Relaxed structures from a DFT study of a C vacancy near the interface of SiO2 on 4H-SiC(1-100)

They can include metastable forms and reference structures, such as a clean host or a free molecule. Learned potentials proposed many of the starting structures, and made any amorphous part.

A periodic cell (C79H4O69Si112, charge -2), relaxed in r2SCAN:
264
Lattice="12.3112 0 0 0 10.0772 0 -0.1149 0.7693 25.09" pbc="T T T"
Si 7.558 5.184 0.189
Si 4.501 5.277 0.217
C 1.425 7.178 0.242
C 4.565 7.182 0.213
H 2.995 10.012 0.207
Si 10.685 5.054 0.289
Si 1.421 5.286 0.317
C 7.572 6.949 0.339
C 10.718 6.941 0.258
Si 9.085 7.769 0.821
C 9.103 4.417 1.038
Si 9.133 2.506 1.149
Si 2.979 2.767 1.131
C 6.013 4.544 1.08
Si 3.005 7.75 1.142
Si 6.167 7.718 1.111
Si 12.226 2.626 1.176
Si 6.053 2.683 1.178
C 12.251 4.514 1.172
C 2.979 4.664 1.197
Si 12.174 7.73 1.176
C 2.993 9.618 1.232
C 6.26 9.633 1.217
C 12.029 9.61 1.212
Si 1.395 0.173 2.048
Si 4.597 0.182 2.047
C 1.471 2.065 2.037
C 4.499 2.079 2.03
C 7.582 2.095 2.114
C 10.699 2.09 2.115
Si 7.809 0.224 2.173
Si 10.473 0.22 2.177
Si 9.135 5.219 2.809
C 9.189 7.163 2.823
Si 6.068 5.229 2.875
Si 12.228 5.195 2.936
C 3.002 7.132 2.944
C 6.066 7.12 2.938
C 12.24 7.095 2.949
Si 2.998 5.244 2.956
Si 1.461 2.699 3.817
Si 4.527 2.705 3.807
Si 7.619 2.725 3.834
Si 10.687 2.721 3.839
C 1.46 4.589 3.849
C 4.539 4.594 3.822
C 7.618 4.614 3.792
C 10.669 4.607 3.809
Si 1.459 7.74 3.824
Si 4.554 7.746 3.817
Si 7.646 7.732 3.77
Si 10.683 7.733 3.804
C 1.442 9.629 3.839
C 4.554 9.636 3.838
C 7.636 9.615 3.912
C 10.689 9.616 3.916
Si 3 0.183 4.699
Si 6.092 0.185 4.719
Si 12.226 0.185 4.734
C 2.994 2.078 4.716
C 6.074 2.084 4.71
C 9.158 2.08 4.745
C 12.233 2.085 4.729
Si 9.162 0.175 4.779
Si 1.462 5.224 5.614
Si 4.549 5.226 5.586
Si 7.632 5.235 5.567
Si 10.69 5.233 5.581
C 1.469 7.119 5.624
C 4.549 7.122 5.613
C 7.647 7.122 5.589
C 10.703 7.119 5.612
Si 3 2.705 6.476
Si 6.087 2.707 6.462
Si 9.171 2.709 6.499
Si 12.235 2.709 6.489
C 3.011 4.595 6.509
C 6.09 4.596 6.47
C 9.168 4.597 6.493
C 12.225 4.599 6.505
Si 3.015 7.741 6.496
Si 6.106 7.745 6.469
Si 9.173 7.744 6.494
Si 12.235 7.744 6.5
C 3.005 9.632 6.497
C 6.094 9.633 6.508
C 12.244 9.632 6.524
C 9.177 9.632 6.554
C 4.55 2.08 7.343
C 1.456 2.082 7.378
C 7.626 2.082 7.374
C 10.714 2.09 7.419
Si 1.468 10.264 7.385
Si 4.552 10.259 7.362
Si 7.633 10.264 7.391
Si 10.718 10.267 7.416
Si 6.096 5.227 8.231
Si 3.021 5.225 8.285
Si 9.178 5.231 8.263
Si 12.228 5.229 8.28
C 3.027 7.119 8.294
C 6.119 7.119 8.258
C 9.182 7.123 8.288
C 12.241 7.121 8.303
Si 1.455 2.701 9.136
Si 4.562 2.707 9.086
Si 7.633 2.709 9.129
C 7.626 4.597 9.111
C 4.565 9.619 9.142
Si 10.722 2.716 9.195
C 1.457 4.591 9.163
C 4.581 4.597 9.178
C 10.699 4.607 9.223
Si 1.481 7.746 9.164
Si 4.596 7.734 9.15
Si 7.648 7.75 9.165
Si 10.702 7.75 9.196
C 1.471 9.633 9.178
C 7.649 9.635 9.175
C 10.73 9.639 9.206
C 3.021 2.051 9.93
C 6.08 2.072 9.975
C 9.167 2.08 10.038
Si 3.031 10.23 10.02
Si 6.099 10.264 10.011
C -0.043 2.102 10.132
Si 9.189 10.274 10.065
Si 12.262 10.274 10.103
Si 1.46 5.24 10.922
Si 7.628 5.238 10.851
C 4.645 7.117 10.95
Si 4.628 5.224 10.985
Si 10.698 5.261 11.022
C 1.494 7.131 10.95
C 7.66 7.136 10.963
C 10.69 7.154 11.017
Si 3.012 2.704 11.62
Si 6.048 2.681 11.719
Si 9.188 2.687 11.801
C 3.012 4.593 11.755
C 9.106 4.563 11.778
Si 3.088 7.702 11.786
Si -0.05 7.769 11.826
C 3.053 9.573 11.81
C 6.116 9.678 11.786
Si -0.036 2.759 11.943
C 6.189 4.554 11.873
C 12.247 4.654 11.94
Si 6.155 7.804 11.858
Si 9.156 7.818 11.898
C -0.036 9.632 11.911
C 9.202 9.697 11.866
C 4.496 2.094 12.594
C 7.583 2.12 12.643
C 1.595 2.055 12.673
C 10.712 2.094 12.736
Si 1.555 10.226 12.71
Si 4.57 10.281 12.665
Si 7.628 10.332 12.691
Si 10.746 10.298 12.816
O 8.693 4.947 13.153
O 3.259 6.936 13.248
O 12.228 7.112 13.333
Si 7.152 4.452 13.526
Si 2.976 5.341 13.456
O 6.373 7.511 13.498
O 8.962 7.572 13.54
Si 0.071 5.512 13.617
H 10.638 2.488 13.759
O 7.296 2.841 13.899
O 2.119 2.527 13.975
Si 3.766 2.785 14.125
H 4.601 9.835 14.074
O 1.551 5.247 14.206
O 1.739 9.73 14.246
O 7.595 9.736 14.215
O 4.006 4.414 14.321
Si 7.65 8.107 14.372
O 10.833 9.85 14.398
O 11.373 5.095 14.805
O 6.699 5.134 14.883
O 4.249 2.094 15.478
Si 1.793 9.015 15.692
O 2.823 7.755 15.78
Si 11.218 9.417 15.918
O 7.674 7.85 15.975
O 0.27 8.534 15.981
O 11.055 3.091 16.43
Si 11.351 4.683 16.367
Si 6.157 5.193 16.398
O 5.143 6.459 16.409
O 10.009 8.636 16.613
Si 4.069 7.575 16.821
O 2.312 10.118 16.774
O 11.523 0.614 16.852
Si 4.227 2.873 16.898
O 5.509 3.825 16.964
O 2.974 3.888 17.009
O 4.681 9.094 17.034
O 0.468 4.937 17.13
O 10.142 5.449 17.089
O 7.451 5.288 17.313
Si 8.564 8.354 17.282
Si 11.738 2.055 17.473
O 0.987 2.433 17.671
Si 3.64 10.185 17.719
Si 1.577 3.941 17.802
O 4.193 1.622 17.928
O 7.925 9.656 18.042
Si 8.842 5.533 18.053
O 3.443 7.139 18.248
O 8.736 7.142 18.378
O 11.1 2.243 18.933
O 8.972 4.367 19.175
O 3.308 9.614 19.195
O 1.927 4.336 19.321
Si 3.621 8.058 19.582
O 9.844 9.845 19.626
Si 8.251 10.22 19.577
O 8.057 1.796 19.818
O 0.114 8.47 19.873
O 5.15 7.941 20.037
Si 8.667 3.273 20.38
Si 11.397 2.239 20.537
Si 11.166 9.374 20.464
O 2.538 7.532 20.623
O 7.301 9.345 20.586
Si 1.309 4.456 20.82
O 0.56 5.902 20.879
Si 0.947 7.488 20.921
O 11.783 0.722 20.964
O 0.261 3.239 20.98
O 10.021 2.818 21.147
Si 6.302 8.159 21.161
O 7.005 6.709 21.326
O 7.873 4.213 21.454
O 10.584 8.282 21.452
O 2.493 4.231 21.923
Si 7.83 5.657 22.263
O 0.74 8.048 22.401
O 9.233 6.443 22.521
O 5.517 8.461 22.534
Si 9.816 7.942 22.804
O 8.795 9.109 23.144
O 2.95 8.957 23.172
Si 2.731 4.542 23.504
O 7.447 0.872 23.719
O 7.243 5.35 23.73
Si 1.401 8.817 23.655
Si 4.481 8.935 23.687
O 10.529 10.801 23.725
O 4.072 5.444 23.779
O 0.797 10.336 23.782
O 1.424 5.437 23.89
O 4.842 10.517 23.893
H 10.726 5.309 24.01
O 10.979 7.938 23.951
Si 8.959 10.476 24.24
Si 11.878 1.006 24.57
Si 6.138 1.112 24.61
O 2.813 3.277 24.562
O 12.122 2.629 24.787
O 5.904 2.721 24.797
O 9.043 2.163 25.055

A periodic cell (C79H4O69Si112, charge -1, net moment 1 μB), relaxed in r2SCAN:
264
Lattice="12.3112 0 0 0 10.0772 0 -0.1149 0.7693 25.09" pbc="T T T"
Si 7.562 5.192 0.186
Si 4.503 5.272 0.213
C 1.437 7.169 0.242
C 4.574 7.177 0.207
H 2.999 10.006 0.199
Si 10.697 5.069 0.296
Si 1.435 5.278 0.316
C 10.725 6.977 0.322
C 7.598 6.969 0.373
C 9.112 4.422 1.039
Si 9.097 7.641 1.033
Si 9.138 2.523 1.138
Si 2.986 2.766 1.129
C 6.023 4.553 1.084
Si 3.015 7.743 1.143
Si 6.157 7.719 1.116
Si 12.247 2.627 1.171
Si 6.041 2.691 1.176
C 12.256 4.513 1.171
C 2.987 4.66 1.199
Si 12.213 7.729 1.197
C 3 9.613 1.224
C 6.228 9.634 1.177
C 12.079 9.608 1.194
Si 4.586 0.183 2.044
C 1.481 2.064 2.039
C 4.5 2.08 2.037
Si 1.421 0.173 2.051
Si 7.743 0.19 2.14
C 7.594 2.068 2.082
C 10.698 2.065 2.087
Si 10.557 0.189 2.157
Si 9.142 5.173 2.842
Si 6.069 5.22 2.882
Si 12.24 5.183 2.942
C 3.01 7.124 2.942
C 6.07 7.114 2.938
C 9.194 7.106 2.893
Si 3.005 5.236 2.959
C 12.253 7.084 2.959
Si 1.47 2.69 3.822
Si 4.529 2.697 3.814
Si 7.623 2.699 3.827
Si 10.694 2.694 3.834
C 4.544 4.586 3.825
C 7.617 4.586 3.792
C 10.682 4.579 3.809
Si 1.473 7.729 3.835
Si 4.555 7.737 3.824
Si 7.637 7.706 3.799
Si 10.703 7.708 3.829
C 1.452 9.619 3.834
C 4.559 9.627 3.829
C 1.468 4.579 3.85
C 7.646 9.595 3.882
C 10.693 9.595 3.895
Si 3.008 0.174 4.704
Si 6.095 0.171 4.715
Si 12.238 0.171 4.733
C 3 2.068 4.718
C 6.081 2.067 4.701
C 9.163 2.062 4.733
C 12.238 2.068 4.721
Si 9.168 0.161 4.766
Si 1.469 5.212 5.621
Si 4.553 5.216 5.593
Si 7.635 5.214 5.576
Si 10.698 5.212 5.589
C 1.477 7.108 5.626
C 4.553 7.111 5.613
C 7.647 7.103 5.597
C 10.712 7.101 5.619
Si 3.006 2.694 6.482
Si 6.094 2.693 6.463
Si 9.176 2.693 6.499
Si 12.24 2.695 6.489
C 3.017 4.584 6.51
C 6.093 4.581 6.47
C 9.173 4.581 6.49
C 12.231 4.584 6.504
Si 3.022 7.73 6.503
Si 6.107 7.731 6.478
Si 9.178 7.728 6.5
Si 12.244 7.729 6.509
C 3.011 9.62 6.493
C 6.102 9.62 6.497
C 9.182 9.617 6.537
C 12.247 9.618 6.516
C 4.556 2.068 7.339
C 1.46 2.07 7.374
C 7.632 2.068 7.368
C 10.718 2.077 7.413
Si 4.558 10.248 7.361
Si 1.473 10.252 7.386
Si 7.64 10.251 7.388
Si 10.721 10.255 7.413
Si 6.099 5.215 8.236
Si 3.025 5.214 8.29
Si 9.182 5.218 8.267
Si 12.233 5.216 8.285
C 3.033 7.109 8.294
C 6.122 7.107 8.259
C 9.186 7.11 8.286
C 12.245 7.109 8.303
Si 1.458 2.69 9.138
Si 4.567 2.696 9.087
Si 7.638 2.698 9.13
C 7.631 4.586 9.109
C 4.571 9.608 9.136
Si 10.726 2.705 9.197
C 1.461 4.58 9.162
C 4.585 4.586 9.178
C 10.703 4.596 9.222
Si 1.486 7.735 9.167
Si 4.599 7.723 9.155
Si 7.652 7.739 9.168
Si 10.706 7.739 9.198
C 1.475 9.622 9.172
C 7.654 9.623 9.167
C 10.733 9.629 9.198
C 3.025 2.041 9.926
C 6.085 2.062 9.971
C 9.171 2.07 10.035
Si 3.036 10.22 10.018
Si 6.104 10.255 10.009
C -0.039 2.092 10.129
Si -0.046 10.265 10.101
Si 9.193 10.264 10.064
Si 1.463 5.231 10.925
Si 7.63 5.228 10.852
C 1.498 7.122 10.948
C 4.648 7.108 10.95
Si 4.631 5.214 10.988
Si 10.702 5.251 11.025
C 7.663 7.126 10.961
C 10.693 7.145 11.015
Si 3.016 2.695 11.62
Si 6.051 2.672 11.719
Si 9.192 2.679 11.802
C 3.015 4.584 11.754
C 9.108 4.554 11.778
Si 3.091 7.693 11.787
Si -0.046 7.762 11.824
C 3.056 9.564 11.806
C 6.12 9.669 11.782
Si -0.032 2.751 11.946
C 6.192 4.545 11.871
C 12.25 4.646 11.94
Si 6.159 7.796 11.859
Si 9.159 7.81 11.9
C -0.035 9.624 11.904
C 9.204 9.688 11.862
C 4.5 2.085 12.591
C 7.587 2.113 12.64
C 1.599 2.045 12.671
C 10.715 2.086 12.734
Si 1.556 10.217 12.705
Si 4.573 10.272 12.663
Si 7.631 10.326 12.689
Si 10.748 10.29 12.813
O 8.694 4.941 13.151
O 3.26 6.926 13.248
O 12.237 7.109 13.33
Si 7.153 4.445 13.528
Si 2.978 5.331 13.458
O 6.375 7.504 13.497
O 8.962 7.565 13.54
Si 0.074 5.51 13.618
H 10.639 2.479 13.757
O 7.298 2.833 13.896
O 2.124 2.514 13.973
Si 3.77 2.775 14.124
H 4.604 9.824 14.071
O 1.553 5.236 14.205
O 1.733 9.709 14.236
O 7.597 9.731 14.212
O 4.01 4.404 14.318
Si 7.65 8.102 14.372
O 10.83 9.84 14.394
O 11.37 5.11 14.804
O 6.692 5.129 14.881
O 4.259 2.088 15.478
Si 1.783 9.008 15.688
O 2.813 7.747 15.788
Si 11.212 9.423 15.918
O 7.669 7.854 15.976
O 0.259 8.532 15.985
O 11.056 3.106 16.421
Si 11.352 4.699 16.366
Si 6.153 5.191 16.398
O 5.139 6.457 16.418
O 9.996 8.663 16.626
O 11.53 0.628 16.837
Si 4.06 7.57 16.828
O 2.303 10.125 16.754
Si 4.228 2.871 16.896
O 5.509 3.824 16.971
O 2.973 3.886 16.997
O 4.667 9.09 17.046
O 0.471 4.949 17.127
O 10.149 5.465 17.098
O 7.455 5.289 17.304
Si 8.551 8.367 17.283
Si 11.735 2.068 17.461
O 0.981 2.445 17.684
Si 3.622 10.19 17.709
Si 1.58 3.95 17.795
O 4.183 1.621 17.928
Si 8.84 5.547 18.047
O 7.896 9.665 18.048
O 3.435 7.134 18.259
O 8.723 7.155 18.38
O 11.08 2.258 18.917
O 8.968 4.386 19.18
O 3.26 9.622 19.182
O 1.94 4.355 19.313
Si 3.581 8.074 19.578
O 9.827 9.864 19.611
Si 8.233 10.24 19.572
O 8.048 1.817 19.84
O 0.025 8.423 19.912
O 5.108 7.985 20.058
Si 8.678 3.298 20.384
Si 11.401 2.251 20.511
Si 11.13 9.401 20.474
O 2.493 7.553 20.619
O 7.304 9.357 20.606
Si 1.319 4.45 20.807
O 11.792 0.736 20.939
O 0.546 5.881 20.893
Si 0.909 7.468 20.934
O 0.275 3.231 20.963
O 10.03 2.821 21.149
Si 6.285 8.171 21.147
O 6.984 6.713 21.295
O 7.934 4.261 21.487
O 10.498 8.442 21.558
O 2.499 4.226 21.919
Si 7.817 5.709 22.271
O 0.697 8.012 22.426
O 9.145 6.598 22.621
O 5.551 8.452 22.557
Si 9.748 8.083 22.903
O 2.949 8.91 23.152
O 8.771 9.282 23.313
Si 2.736 4.534 23.497
Si 1.402 8.792 23.646
O 10.562 0.822 23.712
O 7.394 1.044 23.65
O 7.218 5.375 23.734
Si 4.477 8.92 23.673
O 4.077 5.438 23.78
O 0.817 10.323 23.757
O 1.43 5.43 23.892
O 4.811 10.514 23.86
H 10.729 5.388 23.992
O 10.925 8.038 24.03
Si 8.949 10.793 24.106
Si 11.935 1.022 24.556
Si 6.079 1.149 24.573
O 2.817 3.273 24.562
O 12.167 2.639 24.782
O 5.836 2.747 24.793
O 9.04 2.261 24.951

A periodic cell (C79H4O69Si112, charge -3, net moment 1 μB), relaxed in r2SCAN:
264
Lattice="12.3112 0 0 0 10.0772 0 -0.1149 0.7693 25.09" pbc="T T T"
Si 7.557 5.186 0.192
Si 4.5 5.277 0.221
C 1.424 7.178 0.242
C 4.564 7.182 0.213
H 2.994 10.012 0.208
Si 10.683 5.056 0.293
Si 1.42 5.286 0.32
C 10.716 6.943 0.261
C 7.57 6.952 0.333
Si 9.083 7.771 0.828
C 9.101 4.416 1.038
Si 9.131 2.504 1.148
Si 2.978 2.765 1.135
C 6.013 4.544 1.079
Si 6.167 7.717 1.114
Si 3.004 7.75 1.147
Si 12.225 2.625 1.178
Si 6.052 2.682 1.18
C 12.249 4.513 1.171
C 2.978 4.663 1.196
Si 12.172 7.731 1.181
C 2.991 9.618 1.232
C 6.254 9.633 1.217
C 12.034 9.611 1.212
C 1.469 2.065 2.036
C 4.497 2.079 2.03
Si 1.395 0.173 2.053
Si 4.595 0.18 2.051
C 7.581 2.093 2.112
C 10.697 2.089 2.114
Si 7.803 0.221 2.177
Si 10.476 0.217 2.18
Si 9.134 5.219 2.813
C 9.187 7.164 2.819
Si 6.067 5.229 2.879
Si 12.227 5.195 2.94
C 3.001 7.132 2.943
C 6.064 7.12 2.936
C 12.238 7.095 2.948
Si 2.997 5.244 2.959
Si 1.459 2.698 3.821
Si 4.526 2.704 3.812
Si 7.617 2.723 3.836
Si 10.686 2.719 3.842
C 1.46 4.589 3.848
C 4.538 4.594 3.821
C 7.617 4.612 3.791
C 10.668 4.607 3.808
Si 1.457 7.74 3.828
Si 4.552 7.746 3.822
Si 7.644 7.733 3.774
Si 10.681 7.734 3.808
C 1.441 9.629 3.838
C 4.553 9.635 3.837
C 7.634 9.616 3.912
C 10.687 9.615 3.915
Si 3.001 0.182 4.705
Si 6.088 0.185 4.727
Si 12.223 0.185 4.74
C 2.993 2.078 4.715
C 6.072 2.084 4.709
C 9.156 2.08 4.743
C 12.232 2.085 4.728
Si 9.163 0.174 4.784
Si 1.461 5.224 5.618
Si 4.548 5.228 5.59
Si 7.632 5.235 5.57
Si 10.689 5.234 5.584
C 1.467 7.117 5.621
C 4.547 7.122 5.612
C 7.646 7.12 5.585
C 10.702 7.119 5.61
Si 2.998 2.702 6.481
Si 6.087 2.705 6.466
Si 9.169 2.706 6.503
Si 12.234 2.706 6.492
C 3.011 4.593 6.508
C 6.089 4.595 6.469
C 9.167 4.595 6.492
C 12.224 4.597 6.503
Si 3.01 7.745 6.502
Si 6.107 7.747 6.474
Si 9.169 7.747 6.499
Si 12.238 7.746 6.505
C 3.007 9.632 6.494
C 6.091 9.634 6.506
C 12.243 9.633 6.522
C 9.178 9.632 6.551
C 4.548 2.08 7.343
C 1.454 2.076 7.377
C 7.624 2.077 7.374
C 10.712 2.089 7.416
Si 1.469 10.25 7.39
Si 4.55 10.259 7.365
Si 7.634 10.253 7.395
Si 10.716 10.266 7.418
Si 6.095 5.228 8.233
Si 3.024 5.226 8.286
Si 9.181 5.232 8.265
Si 12.227 5.23 8.281
C 3.03 7.118 8.292
C 6.118 7.118 8.256
C 9.183 7.122 8.287
C 12.237 7.118 8.301
Si 1.454 2.697 9.138
Si 4.562 2.706 9.089
Si 7.633 2.706 9.133
C 7.627 4.596 9.108
Si 4.597 7.736 9.149
C 4.566 9.621 9.144
Si 10.721 2.715 9.196
C 1.458 4.589 9.159
C 4.583 4.595 9.176
C 10.701 4.606 9.221
Si 1.48 7.75 9.154
Si 7.647 7.754 9.159
Si 10.704 7.753 9.194
C 1.471 9.629 9.177
C 7.651 9.632 9.174
C 10.732 9.642 9.206
C 3.021 2.05 9.928
C 6.078 2.071 9.975
C 9.168 2.082 10.037
Si 3.021 10.232 10.027
Si 6.109 10.262 10.019
C -0.046 2.101 10.13
Si -0.036 10.273 10.113
Si 9.183 10.278 10.071
Si 7.63 5.239 10.848
Si 1.463 5.24 10.918
C 1.498 7.129 10.945
C 4.647 7.112 10.943
Si 4.63 5.222 10.98
Si 10.7 5.258 11.018
C 7.663 7.135 10.961
C 10.693 7.149 11.011
Si 3.012 2.699 11.618
Si 6.048 2.675 11.718
Si 9.188 2.681 11.8
C 3.015 4.59 11.752
C 9.108 4.559 11.776
Si 3.096 7.702 11.783
Si -0.051 7.77 11.821
C 3.061 9.567 11.813
C 6.115 9.672 11.79
Si -0.035 2.749 11.938
C 6.19 4.552 11.871
C 12.248 4.648 11.938
Si 6.153 7.806 11.855
Si 9.165 7.817 11.896
C -0.037 9.625 11.916
C 9.209 9.69 11.866
C 4.496 2.087 12.594
C 7.584 2.115 12.636
C 1.595 2.049 12.665
C 10.713 2.085 12.734
Si 1.556 10.229 12.687
Si 4.575 10.268 12.668
Si 7.63 10.334 12.668
Si 10.748 10.284 12.811
O 8.694 4.947 13.151
O 3.259 6.929 13.248
O 12.233 7.106 13.33
Si 2.977 5.335 13.45
Si 7.153 4.448 13.517
O 6.383 7.506 13.498
O 8.973 7.567 13.541
Si 0.076 5.507 13.608
H 10.64 2.48 13.757
O 7.296 2.842 13.902
O 2.117 2.527 13.979
Si 3.763 2.78 14.116
H 4.61 9.843 14.085
O 1.553 5.242 14.207
O 1.744 9.729 14.235
O 7.606 9.739 14.205
O 4.005 4.411 14.323
Si 7.659 8.113 14.359
O 10.836 9.859 14.409
O 11.38 5.096 14.805
O 6.698 5.135 14.877
O 4.249 2.094 15.477
Si 1.8 9.019 15.675
O 2.83 7.757 15.778
Si 11.228 9.419 15.916
O 7.685 7.856 15.969
O 0.28 8.536 15.985
O 11.064 3.091 16.434
Si 11.359 4.684 16.362
Si 6.162 5.192 16.387
O 5.152 6.46 16.417
O 10.024 8.639 16.628
Si 4.074 7.576 16.817
O 2.319 10.119 16.766
O 11.535 0.612 16.862
Si 4.231 2.874 16.89
O 5.513 3.826 16.965
O 2.98 3.89 17.015
O 4.688 9.094 17.038
O 0.473 4.938 17.134
O 10.152 5.447 17.094
O 7.458 5.282 17.303
Si 8.57 8.355 17.273
Si 11.745 2.055 17.475
O 0.992 2.435 17.686
Si 3.644 10.188 17.71
Si 1.583 3.944 17.805
O 4.199 1.624 17.926
Si 8.845 5.534 18.045
O 7.931 9.657 18.042
O 3.444 7.142 18.245
O 8.735 7.142 18.373
O 11.099 2.244 18.933
O 8.972 4.37 19.174
O 3.308 9.618 19.189
O 1.933 4.343 19.325
Si 3.62 8.063 19.575
O 9.843 9.848 19.636
Si 8.25 10.22 19.575
O 8.057 1.798 19.818
O 0.117 8.477 19.875
O 5.148 7.945 20.036
Si 8.667 3.277 20.377
Si 11.396 2.243 20.536
Si 11.167 9.377 20.468
O 2.539 7.537 20.619
O 7.296 9.348 20.584
Si 1.311 4.461 20.82
O 0.561 5.906 20.879
Si 0.949 7.493 20.922
O 11.784 0.727 20.967
O 0.261 3.244 20.977
O 10.021 2.823 21.146
Si 6.298 8.161 21.161
O 7.002 6.711 21.324
O 7.871 4.216 21.451
O 10.591 8.28 21.453
O 2.492 4.233 21.925
Si 7.828 5.66 22.263
O 0.742 8.049 22.403
O 9.232 6.446 22.512
O 5.514 8.461 22.533
Si 9.814 7.945 22.804
O 8.796 9.116 23.13
O 2.95 8.958 23.171
Si 2.73 4.544 23.509
O 7.444 0.868 23.723
O 7.244 5.351 23.728
Si 1.401 8.818 23.66
Si 4.48 8.935 23.691
O 10.53 10.8 23.727
O 4.072 5.446 23.779
O 0.796 10.336 23.779
O 1.422 5.44 23.89
O 4.842 10.517 23.889
H 10.723 5.317 24.01
O 10.974 7.939 23.951
Si 8.958 10.475 24.245
Si 11.879 1.006 24.574
Si 6.135 1.112 24.615
O 2.811 3.277 24.561
O 12.121 2.629 24.786
O 5.902 2.721 24.796
O 9.042 2.17 25.044
